Simulation summary

La8CuIn2 (space group #12)
functional: r2SCAN
mean Bader basin volume (La): 30.4 Å³
mean Bader basin volume (Cu): 28.8 Å³
mean Bader basin volume (In): 39.1 Å³